{"formula": "Lu2Si2Se7", "sg": "C2/m", "xc": "MACE-MPA-0 (machine-learned potential)", "lowest zone-center optical phonon frequency (negative if imaginary) [1/cm]": -95.84}